First-principles data

Calculations on a Si dangling bond (backed by three C) near the interface of nitrided SiO2 on the polar faces of 4H-SiC (0.7 Å into the 4H-SiC from interface 1, the Si face, (0001), of 4H-SiC against nitrided SiO2, total charge 0, reaction: Si-H + NH3 → Si-NH2 + H2) with HISS (remark: one path at one site in one model; an end point may not be fully relaxed; the path dips below its start; not checked against measurements) yield an initial-state energy relative to the isolated neutral passivated site and gas-phase NH3 of 1.03 eV. Calculations on an O3≡Si• dangling bond near the SiO2/Si0.75Ge0.25(001) interface, with the Si0.75Ge0.25 pseudomorphically strained to Si (3.6 Å into the amorphous SiO2 from interface 2, total charge 0, reaction: Si-H + NH3 → Si-NH2 + H2) with r2SCAN+rVV10 (remark: one path at one site in one model; the reactants have a lower arrangement; not checked against measurements) yield an initial-state energy relative to the isolated neutral passivated site and gas-phase NH3 of -0.23 eV. With DFT-HSE06, we obtain for a Ga DB (As_2O back-bonded) near Al2O3/In0.5Ga0.5As(001) with cation termination (0.5 Å into the In0.5Ga0.5As from interface 2, the lower cation-terminated (001) face of In0.5Ga0.5As against Al2O3, total charge 0, reaction: Ga-H + NH3 → Ga-NH2 + H2) (remark: one path at one site in one model; not checked against measurements) an initial-state energy relative to the isolated neutral passivated site and gas-phase NH3 of -0.05 eV, a TS energy vs. isolated neutral passivated site + NH3(g) of 1.47 eV and an E_final − [E(isolated neutral passivated site) + E(NH3, gas)] of 0.24 eV.